We ran GGA-PBEsol on ZrCuIn (F-43m) (on the lattice of ZrAuIn) and found that its average DOS within approximately ±0.2 eV of the Fermi level is 0.228 states/eV per atom and its ⟨vF⟩ is 2.493 10⁵ m/s.
We ran rev-vdW-DF2 on tetragonal ZnCoMn2 (P4mm, tetragonal) ((100)-plane biaxial strain: +1.5%, cell clamped out of plane) and found that its average DOS within approximately ±0.2 eV of the Fermi level is 1.240 states/eV per atom, its ⟨vF⟩ is 1.543 10⁵ m/s, its DOS spin polarization near EF is 0.02 % and its maximum spin magnetic moment on a single atom is 3.305 μB.
We ran r²SCAN on hexagonal ZnZr5 (P-62m, hexagonal) (+1.5% shear deformation between [1-100] and [11-20]) and found that its average DOS within approximately ±0.2 eV of the Fermi level is 0.848 states/eV per atom, its strain energy Es is 0.729 meV per atom and its τ is 0.707 GPa.
We ran LDA (VWN) on orthorhombic InCuSb (Fmmm, orthorhombic) and found that its average DOS within approximately ±0.2 eV of the Fermi level is 0.375 states/eV per atom.